First-principles data

* KLaHfTiO6 (space group F-43m), at 9 GPa: r2SCAN+rVV10 (remark: doubtful) effective mass of electrons 0.63 m_e